compound  space group  system  method  remark  result
Pt₂LaGe₂  P4/nmm  r2SCAN structure  HSE  -  average carrier speed at the Fermi level 6.90 ×10⁵ m/s
CoH(PF₃)₄ on Co/Si-terminated CoSi(100)  -  -  detailed balance with unit sticking on rev-vdW-DF2  this method missed its lab check on binding energies  log10 of the desorption rate constant in s⁻¹ at 200 °C 10.2; log10 of the desorption rate constant in s⁻¹ at 300 °C 11.4; log10 of the desorption rate constant in s⁻¹ at 400 °C 12.3
beta-Si₃N₄  -  complex formed by a B atom occupying a Si lattice site and a B atom occupying a Si lattice site (B_Si–B_Si), charge -1, spin 1/2, about Cs symmetry, nucleus: N with 2 B at 1.71 to 1.73 Å and 1 Si at 1.81 Å, with the most spin  HSE  -  smallest-magnitude principal value of the ¹⁴N hyperfine tensor -2.64 MHz; intermediate-magnitude principal value of the ¹⁴N hyperfine tensor -2.90 MHz; ¹⁴N HFC tensor principal value of greatest magnitude 117 MHz; core polarisation term of the ¹⁴N isotropic HFCC -40.5 MHz
amorphous InGaZnO4 with 6.9 OH per nm²  -  reaction O-AlMeCl* + H2O → O-AlCl(OH)* + CH4 (co-reactant's ligand exchange; following O-H* + AlMe2Cl → O-AlMeCl* + CH4; the grafted Al is bonded to one O and one OH of the surface), 1.16 nm² cell  ωB97M-V//r2SCAN+rVV10  r2SCAN+rVV10 missed its lab check on barriers; a higher saddle may lie on the way; one patch of a glass that a learned potential made; other bonds change too; the barrier may be largely the molecule's release from another site  Ea (relative to the adsorbed state) 1.27 eV; ΔETS with reactants at infinite separation as reference 0.36 eV; reverse barrier from the adsorbed products 2.09 eV; overall activation energy, largest rise from any state to a later one, with desorption included 1.43 eV